DFT results

HSE06 on r2SCAN geometries gives an O atom (bonded to 3 In and 1 Ga; 2.85 Å from the defect) at an O vacancy holding two H (charge 0; as two H on metals; the missing O was bonded to 2 Ga and 1 Zn; nearest metals Ga at 1.9 Å, Zn at 2.1 Å, Ga at 2.2 Å, In at 3.4 Å and Ga at 3.7 Å) in amorphous InGaZnO4 of low density (5.24 g/cm³) (remark: such values missed their lab check; a learned potential made the glass; the sign means little, as η is near 1) a NQCC C_Q for ¹⁷O of -2.00 MHz.